Simulation summary

According to PBEsol, Mg$_3$N$_2$ in P6$_3$/mmc (-0.75% (0001) biaxial strain) has a lowest optical phonon at the zone centre (negative if imaginary) of 136.3 cm⁻¹.